compound & case & method & remark & result \\
\hline
β-Si3N4(0001) with 6.0 OH and 6.0 NH per nm² & reaction O-H* + Ru(tmm)(CO)3 → O-Ru(CO)3(tmm·H)* (Ru(tmm)(CO)3 = tricarbonyl(trimethylenemethane)ruthenium) at a full inhibitor layer of (dimethylamino)trimethylsilane (bound by SiMe3(NMe2) + H* → SiC3H9* + C2H7N; 2.0 per nm²), 1.50 nm² cell & r2SCAN+rVV10 & not checked against measurements; the slab has a lower form & ΔE$_r$ for forming the adsorbed products from the non-interacting reactants 1.59 eV \\
OH-terminated α-Al$_2$O$_3$(0001) with a bridging-OH coverage of 15.3 per nm² & reaction O-H* + O-SiH3* → (O)2SiH2* + H2 (later ligand exchange; following O-H* + SiH3(NiPr2) → O-SiH3* + HNiPr2; the grafted Si is bonded to one O of the surface), surface cell area 1.37 nm² & HSE06-D3(BJ)//r2SCAN+rVV10 & not checked against measurements & reaction energy including product desorption -0.23 eV; ΔE$_{rxn}$ (adsorbed products, before desorption) -0.33 eV; desorption energy of the gaseous product 0.10 eV \\
a-TiO$_2$ with an OH site density of 4.1 sites/nm² & reaction O-H* + MoO2(acac)2 → O-MoO(OH)(acac)2* (MoO2(acac)2 = bis(acetylacetonato)dioxomolybdenum), 1.46 nm² surface unit cell & optB88-vdW//r2SCAN+rVV10 & not checked against measurements; one patch of a glass that a learned potential made & ΔE$_r$ for forming the adsorbed products from the non-interacting reactants -1.41 eV \\
Mo(110) bearing 3.6 terrace I per nm² & etch step *MoI + *I → MoI2(g) (the Mo is an adatom, and takes I from the terrace), surface unit cell of 1.12 nm² & RPBE//r2SCAN+rVV10 & not checked against measurements; other bonds change too; the open-shell product is less sure & ΔE to the separated products 4.40 eV; product desorption energy 4.38 eV; desorption energy of the gaseous product from its lowest adsorbed form found 4.63 eV \\